DFT results

At the DFT-PBEsol level, CsTlCu$_2$Br$_4$ (cesium thallium copper bromide) (space group I222) shows a unit cell dimension a of 7.681 Å, a cell length b of 8.302 Å, a c lattice constant of 8.348 Å, a mass per unit volume of 4.891 g/cm³ and a ⟨d$_{NN}$⟩ of 2.524 Å.
According to PET-OMat-S (machine-learned potential), Ru4Cu (space group Immm) (-1.2% biaxial strain in the (001) plane) has an atomic volume of 13.3 Å3/atom.
According to SevenNet-l3i5 (machine-learned potential), Zn2In2N2SO (space group Pm) has a min. optical phonon freq. at Γ (imag. as negative) of 66.82 cm^-1.
According to TASK, PbTiAs2O8 (space group C2/m) has a median of the optical transition energies of 8.441 eV.
According to DFT-PBEsol, IrFe$_8$ intermetallic (space group I4/mmm) (remark: doubtful) has a magnetization M of 0.04 μ_B/atom.
At the PET-OMAD-S (machine-learned potential) level, PtPdCuGa intermetallic (space group P4mm) shows a formation energy from the elements of -0.44 eV/atom.
At the TASK level, Fe3AlSiGe (space group P4mm) shows a computed bandgap of 0.00 eV.
At the DFT-PBEsol level, Ag$_4$In$_3$Sn$_3$ intermetallic (space group P2/c) (on the lattice of Ni4In3Sn3) shows a D(E) averaged from about 0.4 eV below to about 0.4 eV above E$_F$ of 0.301 states/eV per atom.